Simulation summary

Sr4AgIn3 [P4/mmm] by r²SCAN → D(E_F) 0.55 per eV per atom